crystal	case	theory	remark	shortest bond from adsorbate O to surface Ir [Å]
RuO4 on Ir(111) with one fcc-hollow O per four surface Ir atoms in a (2×2) arrangement	coverage 0.98 per nm², intact	rev-vdW-DF2	a bond of the surface opens	1.97